Simulation summary

Crystal & System & Functional & Remark & Result \\
\hline
CHCCCHCO adsorbate on Ir(100) & - & r²SCAN+rVV10//rev-vdW-DF2 & the same calculation in rev-vdW-DF2 missed its lab check & formation energy w.r.t. CH4(g) + H2O(g) + H2(g) 5.99 eV \\
Cp adsorbed on Al-terminated D023-ZrAl3(110) & - & RPBE//rev-vdW-DF2 & the same calculation in rev-vdW-DF2 missed its lab check & formation energy w.r.t. CH4(g) + H2(g) 6.13 eV \\
vacant O site near the junction of GeO2 with the (110) surface of Ge & 0.6 Å into the amorphous GeO2 from interface 1, at a site bonded to 2 Ge, Fermi level at the VBM of Ge, against O2 molecules & r²SCAN & one site in one model; not checked against measurements & E^f (q = +1) 3.74 eV; E^f (q = 0) 2.68 eV \\
interstitial H near the β-Ga2O3(-201)/a-Al2O3 interface & 4.3 Å into the β-Ga2O3 from interface 1, bonded to 1 O at charge +1, bonded to 2 Ga at charge -1, Fermi level at the VBM of β-Ga2O3, against H2 molecules & r²SCAN & one site in one model; not checked against measurements & E^f (q = +1) -2.10 eV; E^f (q = -1) 4.75 eV \\
oxygen vacancy (V_O) close to the interface between amorphous La2O3 and amorphous HfO2 & 4.5 Å into the amorphous La2O3 from interface 2, at a site bonded to 4 La, Fermi level at the VBM of amorphous La2O3, against O2 molecules & r²SCAN & one site in one model; not checked against measurements & E^f (q = +1) 3.47 eV \\
CH2CC/CoSi2(110) with mixed Co/Si termination & - & r²SCAN+rVV10//rev-vdW-DF2 & the same calculation in rev-vdW-DF2 missed its lab check & formation energy w.r.t. CH4(g) + H2(g) 4.38 eV \\
interstitial O in amorphous In2O3 & at a site where it rests at charge 0 as a peroxide ion, with O bonded to In at 2.16 Å, In at 2.22 Å, and O bonded to In at 2.11 Å, In at 2.33 Å, In at 2.53 Å, Fermi level at the conduction band minimum, against ½O2 & DD-PBE0 & a learned potential made the glass; not checked against measurements, and a related check on crystals missed; one site in one model & defect formation energy E^f[X^q] for q = -2 -1.09 eV \\
NH2 adsorbed on Rh(111) precovered with 1.3 hfac per nm² & 1.57 nm² cell, hfac: hexafluoroacetylacetonate & rev-vdW-DF2 & this method missed its lab check on clean surfaces & formation energy w.r.t. NH3(g) + H2(g) -0.72 eV \\
interstitial oxygen near the interface between amorphous HfO2 and the underlying amorphous Al2O3 & 5.5 Å into the amorphous Al2O3 from interface 1, bonded to 1 Al + 1 O at charge +1, bonded to 3 Al at charge -2, Fermi level at the VBM of amorphous HfO2, against O2 molecules & HSE06 & one site in one model; not converged with the cell's size; not checked against measurements & E^f (q = -2) 4.87 eV \\
interstitial hydrogen near the interface between amorphous Al2O3 and the underlying amorphous SiO2 & 4.3 Å into the amorphous SiO2 from interface 2, bonded to 1 O at charge +1, bonded to 1 Si at charge -1, Fermi level at the VBM of amorphous Al2O3, against H2 molecules & r²SCAN & one site in one model; not checked against measurements & E^f (q = -1) 4.62 eV \\
SiI/C54-TiSi2(131) (Si/Ti-terminated, axis convention a < b < c) & - & rev-vdW-DF2 & this method missed its lab check; some starts fell apart, so it may be short-lived & formation energy w.r.t. SiH4(g) + HI(g) + H2(g) -2.40 eV \\
V_Ga near the Al2O3/(110)-oriented In0.5Ga0.5As interface & 1.0 Å into the In0.5Ga0.5As from interface 1, the upper (110) face of In0.5Ga0.5As against Al2O3, at a site bonded to 3 As + 1 O, Fermi level at the VBM of In0.5Ga0.5As, against α-Ga & HISS & one site in one model; includes a wider rearrangement of the stack; a hybrid's energy for a metal is a doubtful reference; not checked against measurements & E^f (q = 0) 2.62 eV; E^f (q = -3) 5.00 eV \\
O vacancy near the amorphous SiO2/β-Ga2O3(-201) interface & 1.7 Å into the β-Ga2O3 from interface 1, at a site bonded to 3 Ga, Fermi level at the VBM of β-Ga2O3, against O2 molecules & r²SCAN & one site in one model; a nearby site is lower; a lower state of another sort isn't counted; not converged with the cell's size; not checked against measurements & E^f (q = +2) -0.04 eV \\
N substituting for O near the a-Al2O3/a-InGa3Zn2O8 interface & 2.5 Å into the amorphous InGa3Zn2O8 from interface 1, at a site bonded to 2 Ga + 2 Zn, Fermi level at the VBM of amorphous InGa3Zn2O8, against N2 molecules and O2 molecules & r²SCAN & one site in one model; not checked against measurements & E^f (q = 0) 4.62 eV; E^f (q = -1) 5.41 eV \\
interstitial H near the interface of SiO2 on the polar faces of GaN & 1.5 Å into the amorphous SiO2 from interface 1, the Ga face, (0001), of GaN against SiO2, bonded to 1 O at charge +1, bonded to 1 Ga at charge -1, Fermi level at the VBM of GaN, against H2 molecules & HISS & one site in one model; the H stays a proton, with its electrons on the stack's own atoms; not checked against measurements & E^f (q = 0) 0.29 eV \\
O adatom added to Al/Rh-terminated RhAl(110) precovered with O at 8.9 nm⁻² & 1.01 nm² cell & optB88-vdW//rev-vdW-DF2 & the same calculation in rev-vdW-DF2 missed its lab check on clean surfaces; the surface itself rearranges; the layer rearranges into a higher form than its reference, and a lower one may exist; may include a further rebuilding of the surface & formation energy w.r.t. H2O(g) + H2(g) -0.63 eV; change in E_ads with respect to the pristine surface (positive = less strongly bound) 0.10 eV \\
interstitial hydrogen near the interface of a HfO2 layer on Ga-terminated GaAs(001) & 0.1 Å into the GaAs from interface 2, the lower cation-terminated (001) face of GaAs against HfO2, bonded to 1 O at charge +1, bonded to 1 Ga + 1 Hf at charge -1, Fermi level at the VBM of GaAs, against H2 molecules & HISS & one site in one model; not checked against measurements & E^f (q = +1) -0.44 eV; E^f (q = -1) 2.02 eV \\
Hf(HF)NF/HfN(100) with mixed Hf/N termination & - & RPBE//rev-vdW-DF2 & the same calculation in rev-vdW-DF2 missed its lab check; some starts fell apart, so it may be short-lived & formation energy referenced to solid Hf and gas-phase HF, NH3 and H2 -2.22 eV \\
Zr(CH3O)(MeCp)(CH3) adsorbed on Si-terminated ZrSi2(021) (axes c < a < b) & - & r²SCAN+rVV10//rev-vdW-DF2 & the same calculation in rev-vdW-DF2 missed its lab check & formation energy referenced to solid Zr and gas-phase CH4, H2O and H2 4.28 eV \\
near-interface H interstitial at HfO2 on GaN(0001) & 3.9 Å into the amorphous HfO2 from interface 1, the Ga face, (0001), of GaN against HfO2, bonded to 1 O at charge +1, bonded to 3 Hf at charge -1, Fermi level at the VBM of GaN, against H2 molecules & HSE06 & one site in one model; its depth differs with its charge; not checked against measurements & E^f (q = -1) 2.92 eV \\
Ti on Si's site near the interface of SiO2 on Si(001) (model 3) & 1.6 Å into the amorphous SiO2 from interface 2, at a site bonded to 4 O, Fermi level at the VBM of Si, against hcp Ti and Si & HISS & one site in one model; a hybrid's energy for a metal is a doubtful reference; not checked against measurements & E^f (q = 0) -0.76 eV \\
Ga on Hf's site near the interface of amorphous HfO2 on amorphous InGa3Zn2O8 & 6.1 Å into the amorphous HfO2 from interface 1, at a site bonded to 7 O, Fermi level at the VBM of amorphous InGa3Zn2O8, against α-Ga and hcp Hf & r²SCAN & one site in one model; not checked against measurements & E^f (q = 0) 7.86 eV; E^f (q = -1) 8.42 eV \\
CH2CH2OH adsorbed on Ru(0001) precovered with 1.3 cod per nm² & 1.59 nm² cell, cod: 1,5-cyclooctadiene & r²SCAN+rVV10//rev-vdW-DF2 & the same calculation in rev-vdW-DF2 missed its lab check on clean surfaces & formation energy w.r.t. CH4(g) + H2O(g) + H2(g) 1.45 eV \\
interstitial H near the interface of Al2O3 on Ge(001) & 4.6 Å into the amorphous Al2O3 from interface 1, the upper (001) face of Ge against Al2O3, bonded to 1 O at charge +1, bonded to 2 Al at charge -1, Fermi level at the VBM of Ge, against H2 molecules & r²SCAN & one site in one model; includes a wider rearrangement of the stack; not checked against measurements & E^f (q = +1) -0.84 eV \\
SiHCl2 adsorbed on Ru/Si-terminated CsCl-type RuSi(110) precovered with 6.2 CO per nm² & 0.97 nm² cell & rev-vdW-DF2 & this method missed its lab check on clean surfaces & formation energy w.r.t. HCl(g) + SiH4(g) + H2(g) -2.82 eV; change in E_ads with respect to the pristine surface (positive = less strongly bound) 0.28 eV \\
Ga on Al's site near the interface of amorphous Al2O3 on amorphous InGaZn4O7 & 1.0 Å into the amorphous Al2O3 from interface 2, at a site bonded to 5 O, Fermi level at the VBM of amorphous InGaZn4O7, against α-Ga and fcc Al & HISS & one site in one model; a hybrid's energy for a metal is a doubtful reference; not checked against measurements & E^f (q = 0) 3.11 eV \\
oxygen vacancy in amorphous In–Hf–O (In:Hf = 5:1) & mean over sites, Fermi level at the conduction band minimum, against ½O2 & HSE06 (relaxed in HSE06) & a learned potential made the glass; not checked against measurements; some of its traps are shallow in r2SCAN, and may ionise in a larger cell & defect formation energy E^f[X^q] for q = 0 3.42 eV \\
NH2NH adsorbed on Mo(321) precovered with 6.3 I per nm² & 1.11 nm² cell & optB88-vdW//rev-vdW-DF2 & the same calculation in rev-vdW-DF2 missed its lab check on clean surfaces & formation energy w.r.t. NH3(g) + H2(g) 0.30 eV; change in E_ads with respect to the pristine surface (positive = less strongly bound) 0.66 eV \\
SiHI2 adsorbed on Si/Ti-terminated Ti5Si3(0001) & - & rev-vdW-DF2 & this method missed its lab check; the program warned about an electronic state; some starts fell apart, so it may be short-lived & formation energy w.r.t. HI(g) + SiH4(g) + H2(g) -4.45 eV \\
Cl-for-O substitution in amorphous Ga-Zn oxide with 2 Ga to every 1 Zn & at an O site originally bonded to Ga at 1.83 Å, Ga at 1.84 Å, Zn at 2.02 Å, Fermi level at the conduction band minimum, against ½Cl2 and ½O2 & r²SCAN & a learned potential made the glass; not checked against measurements; one site in one model; includes a lasting rearrangement of the glass & defect formation energy E^f[X^q] for q = +1 1.71 eV; defect formation energy E^f[X^q] for q = -1 2.56 eV \\
CH2CHCH adsorbed on Al/Cu-terminated η2-CuAl(001) (axes b < c < a) & - & rev-vdW-DF2 & this method missed its lab check & formation energy w.r.t. CH4(g) + H2(g) 2.65 eV \\
CH3C(C)C(C)CH2 adsorbed on Al/Ru-terminated RuAl(110) & - & r²SCAN+rVV10//rev-vdW-DF2 & the same calculation in rev-vdW-DF2 missed its lab check; the slab's lower magnetic state isn't used & formation energy w.r.t. CH4(g) + H2(g) 6.52 eV \\